First-principles data

amorphous HfO$_2$ with 6.7 OH/nm², reaction O-H* + SiCl4 → O-SiCl3* + HCl, A = 1.19 nm², P = 10 Pa by transition-state theory on HSE06-D3(BJ)//r2SCAN+rVV10 (remark: not checked against measurements; one patch of a glass that a learned potential made) -> −k$_B$ d ln k$_{des}$/d(1/T) of the gaseous product at 250 °C 0.27 eV, log10 k$_{des}$ (k$_{des}$ in s⁻¹) for the gaseous product at 250 °C 12.3
clean TiN (100) facet, reaction C2H2N3* + H2 → triazole + H* at a full inhibitor layer of 1,2,4-triazole (bound by triazole → C2H2N3* + ½ H2; 5.6 per nm²), A = 1.78 nm², P = 10 Pa by transition-state theory on rev-vdW-DF2//r2SCAN+rVV10 (remark: r2SCAN+rVV10 missed its lab check on layers' densities and losses) -> −k$_B$ d ln k$_{des}$/d(1/T) of the gaseous product at 250 °C 0.97 eV, log10 k$_{des}$ (k$_{des}$ in s⁻¹) for the gaseous product at 250 °C 9.0
amorphous MoO3 with 4.1 OH per nm² (a model of molybdenum's native oxide), carrying the product of Mo(MeCp)(CO)2(NO) → Mo(MeCp)(CO)(NO)* + CO, reaction Mo(MeCp)(CO)(NO)* + H2 → MoH(CO)(NO)* + MeCpH, A = 1.46 nm², P = 10 Pa by transition-state theory on optB88-vdW//r2SCAN+rVV10 (remark: not checked against measurements; its electronic state is in doubt; one patch of a glass that a learned potential made; the precursor's own reaction is doubtful) -> −k$_B$ d ln k$_{des}$/d(1/T) of the gaseous product at 250 °C 1.04 eV, log10 k$_{des}$ (k$_{des}$ in s⁻¹) for the gaseous product at 250 °C 7.9
hydrogen-terminated silicon (110) surface with one H atom on each topmost Si, reaction Si-H* + MoCl5 → Si-MoCl4* + HCl, A = 1.25 nm², P = 10 Pa by transition-state theory on HSE06-D3(BJ)//r2SCAN+rVV10 (remark: not checked against measurements) -> −k$_B$ d ln k$_{des}$/d(1/T) of the gaseous product at 250 °C 0.12 eV, log10 k$_{des}$ (k$_{des}$ in s⁻¹) for the gaseous product at 250 °C 12.6
(101)-oriented α-cristobalite SiO$_2$ with single ≡Si–OH groups at a surface concentration of 4.9 nm⁻², reaction O-H* + RuCp2 → O-Ru(C5H5)* + CpH (RuCp2 = bis(cyclopentadienyl)ruthenium), A = 1.63 nm², P = 10 Pa by transition-state theory on r2SCAN+rVV10 (remark: not checked against measurements) -> −k$_B$ d ln k$_{des}$/d(1/T) of the gaseous product at 250 °C 1.75 eV, log₁₀ of the Arrhenius prefactor for desorption of the gaseous reaction product, in s⁻¹, at 250 °C 18.6, log10 k$_{des}$ (k$_{des}$ in s⁻¹) for the gaseous product at 250 °C 1.8
amorphous Al$_2$O$_3$ with a surface F density of 7.2 nm⁻², reaction Mo(PhEt)2 → Mo(PhEt)* + PhEt (Mo(PhEt)2 = bis(ethylbenzene)molybdenum), A = 2.22 nm², P = 10 Pa by transition-state theory on HSE06-D3(BJ)//r2SCAN+rVV10 (remark: not checked against measurements; a structure isn't fully relaxed; its electronic state is in doubt; one patch of a glass that a learned potential made; the slab has a lower form) -> −k$_B$ d ln k$_{des}$/d(1/T) of the gaseous product at 250 °C 0.57 eV, log10 k$_{des}$ (k$_{des}$ in s⁻¹) for the gaseous product at 250 °C 11.7
Ru(cymene)(chd)-dosed a-TiO$_2$, 4.1 OH/nm², i.e. O-H* + Ru(cymene)(chd) → O-Ru(cymene)(chd·H)*, reaction Ru(cymene)(chd·H)* + H2 → RuH(cymene)* + chd·H2, A = 1.46 nm², P = 10 Pa by transition-state theory on rev-vdW-DF2//r2SCAN+rVV10 (remark: not checked against measurements; one patch of a glass that a learned potential made) -> −k$_B$ d ln k$_{des}$/d(1/T) of the gaseous product at 250 °C 0.71 eV, log10 k$_{des}$ (k$_{des}$ in s⁻¹) for the gaseous product at 250 °C 10.1
wurtzite CoO(0001) with 5.7 bridging OH per nm² (a model of cobalt's native oxide), reaction Ru(PhEt)(Et-chd) → Ru(PhEt)* + Et-chd (Ru(PhEt)(Et-chd) = (1-ethyl-1,4-cyclohexadiene)(ethylbenzene)ruthenium), 1.40 nm² cell, gas at 10 Pa by transition-state theory on rev-vdW-DF2//r2SCAN+rVV10 (remark: not checked against measurements; this method nearly closes the oxide's gap) -> −k$_B$ d ln k$_{des}$/d(1/T) of the gaseous product at 250 °C 0.52 eV, log10 k$_{des}$ (k$_{des}$ in s⁻¹) for the gaseous product at 250 °C 11.7
Cu2O(100) with 5.6 bridging OH per nm² (a model of copper's native oxide), carrying the product of CoCp(CO)2 → C7H4CoO2* + H* (by C-H scission), reaction Co(CO)2(C5H4)* + H2 → Co(CO)(C5H4)(H2)* + CO (with the co-reactant's H-H bond parted), A = 1.43 nm², P = 10 Pa by transition-state theory on HSE06-D3(BJ)//r2SCAN+rVV10 (remark: not checked against measurements; the precursor's own reaction is doubtful; with estimated vibrations) -> −k$_B$ d ln k$_{des}$/d(1/T) of the gaseous product at 250 °C 0.18 eV, log10 k$_{des}$ (k$_{des}$ in s⁻¹) for the gaseous product at 250 °C 12.4
F/NH-terminated amorphous Si$_3$N$_4$ (4.3 F nm⁻², 4.3 NH nm⁻²), reaction N-H* + RuCp2 → N-Ru(C5H5)* + CpH (RuCp2 = bis(cyclopentadienyl)ruthenium), A = 1.16 nm², P = 10 Pa by transition-state theory on rev-vdW-DF2//r2SCAN+rVV10 (remark: not checked against measurements; its edge-sharing tetrahedra may be unusually reactive; one patch of a glass that a learned potential made; the slab has a lower form) -> −k$_B$ d ln k$_{des}$/d(1/T) of the gaseous product at 250 °C 1.60 eV, log10 k$_{des}$ (k$_{des}$ in s⁻¹) for the gaseous product at 250 °C 3.7
bare (110) face of molybdenum, reaction C2H5* + H2 → C2H6 + H* at a full inhibitor layer of iodoethane (bound by EtI → C2H5* + I*; 2.6 per nm²), A = 1.54 nm², P = 10 Pa by transition-state theory on r2SCAN+rVV10 (remark: this method missed its lab check on layers' densities and losses) -> −k$_B$ d ln k$_{des}$/d(1/T) of the gaseous product at 250 °C 0.22 eV, log₁₀ of the Arrhenius prefactor for desorption of the gaseous reaction product, in s⁻¹, at 250 °C 13.6, log10 k$_{des}$ (k$_{des}$ in s⁻¹) for the gaseous product at 250 °C 11.4
amorphous Si$_2$N$_2$O (1.7 NH$_2$/nm², 3.4 OH/nm², 3.4 NH/nm²), reaction O-H* + RuCp2 → O-Ru(C5H5)* + CpH (RuCp2 = bis(cyclopentadienyl)ruthenium), A = 1.18 nm², P = 10 Pa by transition-state theory on optB88-vdW//r2SCAN+rVV10 (remark: not checked against measurements; its edge-sharing tetrahedra may be unusually reactive; one patch of a glass that a learned potential made; the slab has a lower form) -> −k$_B$ d ln k$_{des}$/d(1/T) of the gaseous product at 250 °C 1.51 eV, log10 k$_{des}$ (k$_{des}$ in s⁻¹) for the gaseous product at 250 °C 4.4
amorphous Ta$_2$O$_5$ with 4.7 OH per nm², carrying the product of O-H* + MoOCl$_4$ → O-MoOCl$_3$* + HCl, reaction MoOCl3* + H2 → MoHOCl2* + HCl, A = 1.27 nm², P = 10 Pa by transition-state theory on HSE06-D3(BJ)//r2SCAN+rVV10 (remark: not checked against measurements; one patch of a glass that a learned potential made; the precursor's own reaction is doubtful; the slab has a lower form) -> −k$_B$ d ln k$_{des}$/d(1/T) of the gaseous product at 250 °C 0.38 eV, log10 k$_{des}$ (k$_{des}$ in s⁻¹) for the gaseous product at 250 °C 11.1
W(110) with a (2×1) overlayer of 0.5 ML O in threefold hollow sites, reaction [C4H9S]* + MoCl5 → Cl* + [C4H9S]MoCl4 at a full inhibitor layer of butanethiol (bound by BuSH → C4H9S* + ½ H2; 5.3 per nm²), A = 1.70 nm², P = 10 Pa by transition-state theory on optB88-vdW//r2SCAN+rVV10 (remark: not checked against measurements; each molecule is taken to wait as the bound ion; with estimated vibrations) -> −k$_B$ d ln k$_{des}$/d(1/T) of the gaseous product at 400 °C 1.46 eV, log10 k$_{des}$ (k$_{des}$ in s⁻¹) for the gaseous product at 400 °C 8.6